Simulation summary

Compound; Space group; System; Method; Result
tetragonal CoFeCaC2; No. 119; -; AM05; electronic density of states near the Fermi level (within about 0.4 eV) 0.421 states/eV per atom
MgYGe; I4/mmm; Sb substituting for Ge, 1 in 10; HSE06 hybrid DFT; electronic density of states near the Fermi level (within about 0.4 eV) 0.260 states/eV per atom
trigonal Mo5NbTaP7; No. 156; Cl(P) center (site 2 of 7), on 1 of 21 sublattice sites; mBEEF; electronic density of states near the Fermi level (within about 0.4 eV) 0.447 states/eV per atom
orthorhombic Hf2O; No. 58; -; r²SCAN+D3(BJ); electronic density of states near the Fermi level (within about 0.4 eV) 0.319 states/eV per atom
hexagonal Pt5Fe; No. 189; Ni(Fe) center, on 1 of 6 sublattice sites; r2SCAN meta-GGA; "electronic density of states near the Fermi level (within about 0.4 eV) 0.920 states/eV per atom; spin polarisation in the vicinity of the Fermi level -23.37 %; total spin moment per cell 30.31 Bohr magnetons; largest local spin magnetic moment μ_spin 3.564 Bohr magnetons"
rhombohedral AuPd2RhMg4; No. 166; V(Au)⁰ center, simulation box of 32 atoms; rMS-RPBEl; electronic density of states near the Fermi level (within about 0.4 eV) 0.366 states/eV per atom
monoclinic Mo3NbAs6; No. 8; -; MS1; electronic density of states near the Fermi level (within about 0.4 eV) 0.413 states/eV per atom
tetragonal Mo5TiN6; No. 139; -; TM; electronic density of states near the Fermi level (within about 0.4 eV) 0.341 states/eV per atom